DFT results

formula; symmetry; case; method; distance between the Ni-Al neighbours that the load stretches most (at 0% compressive strain) [Å]; distance between the Ni-Al neighbours that the load stretches most (at 0.8% compressive strain) [Å]; distance between the Ni-Al neighbours that the load stretches most (at 2% compressive strain) [Å]; distance between the Ni-Al neighbours that the load stretches most (at 4% compressive strain) [Å]; distance between the Ni-Al neighbours that the load stretches most (at 6% compressive strain) [Å]; distance between the Ni-Al neighbours that the load stretches most (at 8% compressive strain) [Å]
nickel monoaluminide; Pm-3m, #221; compressed along the [111] axis, cell otherwise free to relax; r²SCAN; 2.477; 2.479; 2.481; 2.484; 2.488; 2.492